Compound; Space group; Case; Theory; Result
rhombohedral CaSrS2; #166; (10-14) surface; r²SCAN; specific surface energy 0.48 J/m²
trigonal AlGaGeSiAs2; #156; -; TASK; calculated direct–fundamental bandgap difference (TASK) 0.20 eV
CoPdCu2; P-6m2; -; r²SCAN; "elastic shear modulus 61 GPa; E-modulus 165 GPa"
orthorhombic AgGeSbO5; #33; temperature: 300; Boltzmann equation in r2SCAN+rVV10; "mean fractional phonon linewidth ⟨Γ/ω⟩ at T = 300 K from vdW-corrected r²SCAN 4.2 %; off-diagonal share of the phonon thermal conductivity at 300 K (r2SCAN including dispersion interactions) 63 %"